Calculated properties

Formula & Space group & Method & Result \\
\hline
TiPdAl$_5$ & P4/mmm & r²SCAN & theoretical density 4.225 g/cm³; average nearest-neighbor distance 2.598 Å; a-axis lattice constant 4.157 Å; lattice constant c 6.576 Å; average Pd-site bond length (8 nearest neighbors) 2.521 Å \\
RuRh$_3$Sn$_8$ & P422 & r²SCAN & theoretical density 9.570 g/cm³; average nearest-neighbor distance 2.787 Å; a-axis lattice constant 6.427 Å; lattice constant c 5.711 Å; mean Ru–neighbor distance (10 nearest neighbors) 2.796 Å; mean Rh–neighbor distance (10 nearest neighbors) 2.815 Å \\
Cd$_4$Te$_3$O & P$\bar{4}$3m & r²SCAN & theoretical density 5.999 g/cm³; average nearest-neighbor distance 2.479 Å; a-axis lattice constant 6.170 Å; mean Te–neighbor distance (4 nearest neighbors) 2.832 Å; mean O–neighbor distance (4 nearest neighbors) 2.268 Å \\
Na$_2$Fe$_2$OTe$_2$ & I4/mmm & r²SCAN & theoretical density 5.067 g/cm³; average nearest-neighbor distance 2.475 Å; a-axis lattice constant 4.248 Å; lattice constant c 15.58 Å; average Te-site bond length (9 nearest neighbors) 3.008 Å \\